* VPd₆Au₂ (#12), +4.5% shear deformation between [001] and [010]: PBEsol+DMFT largest lasting moment of a d shell in the paramagnet 1.639 μB, largest instantaneous moment of a d shell 2.395 μB, mass enhancement of the quasiparticles 1.967
* epsilon-Mn, HCP input structure, pressure 10 GPa: r2SCAN (remark: doubtful) mean Fermi velocity 3.148 10⁵ m/s
* C₁₀H₂₄Cu₂N₄O₈ (#2): GW (G₀W₀@r2SCAN) (remark: not the ground state) calculated band gap 4.3 eV
* Co₂NiGe (#123): r2SCAN volume 11 Å³/atom